First-principles data

[r2SCAN] HgKTeTl [F-43m, cubic], bismuth dopant on a tellurium site, 1 out of 8: net spin moment of the cell = 1 μB, largest spin moment on one atom = 0.292 μB
[PBEsol] Al2O7Rb2Sb2 [P-3m1, trigonal], chlorine dopant on an oxygen site (5-fold site), 1 out of 14: net spin moment of the cell = 1 μB
[PBEsol+SOC] Gd2Sn2O7 [Fd-3m], P substituting for O (next to 4 Gd), 1 in 28 (remark: doubtful): net spin moment of the cell = 54.63 μB, largest spin moment on one atom = 6.740 μB, largest orbital moment on one atom, in size = 0.082 μB
[vdW-DF] vacancy-ordered double perovskite cesium hexaiodotellurate(IV), neutral missing iodine atom, 36 atoms/cell: net spin moment of the cell = 1 μB, largest spin moment on one atom = 0.452 μB
[r2SCAN] YAgSSe [P21], As substituting for Se, 1 in 8 (remark: doubtful): net spin moment of the cell = 0.926 μB
[PBEsol] Cd2SSe2Zn [Cmc21, orthorhombic], copper dopant on a zinc site, 1 out of 6 (remark: doubtful): net spin moment of the cell = 0.342 μB, largest spin moment on one atom = 0.102 μB
[r2SCAN] N4Si2Sn [Cc, monoclinic], oxygen dopant on a nitrogen site (site 2 of 4), 1 out of 16: net spin moment of the cell = 0.999 μB, largest spin moment on one atom = 0.289 μB
[vdW-DF-C09] M'-yttrium orthotantalate [P2/c, monoclinic], rhodium dopant on a tantalum site, 1 out of 4: net spin moment of the cell = 2 μB, largest spin moment on one atom = 0.935 μB